Calculated properties

a-HfO2/1L-WS2 heterostructure, W atom (bonded to 5 S at 2.37 to 2.40 Å; 2.4 Å from the defect's centre; 3.0 Å into the monolayer WS2 from the other interface) at an S vacancy (charge 0; 1.5 Å into the monolayer WS2 from the interface) in a stack | PBEsol ΔSCF on HSE06+D3(BJ) geometries (remark: atoms' shifts narrowly missed their lab check; one small model of the interface) | defect-induced shift in the W 4f binding energy of the same atom -0.08 eV | contribution of initial-state effects to the tungsten 4f XPS shift compared with the same atom without the defect 0.00 eV | final-state contribution to the W 4f core-level shift relative to the same atom without the defect -0.08 eV